ωB97M-V//ωB97X-D3(BJ) predicts that gaseous CH2FCF2 (name: 1,1,2-trifluoroethyl radical) has an adiabatic ionization potential of 8.20 eV.